Compound, Symmetry, System, Functional, DOS near EF (about ±0.2 eV) [states/eV per atom]
ZrTa4Mo, Amm2, +3% biaxial strain in the (010) plane, LAK, 1.141